Calculated properties

* perovskite CaTiO3:Zn,Nb (1 Zn_Ti + 2 Nb_Ti per 8 f.u.), most favorable arrangement found, P1 symmetry, no external stress: r2SCAN+rVV10 (remark: not checked against measurements) mean Nb–X distance (X = bonded atom) 1.975 Å, minimum first-shell bond length R_min of Nb 1.922 Å, ECN of Nb 5.9, maximum Nb displacement from the ideal position 0.03 Å, maximum O displacement from the ideal position 0.56 Å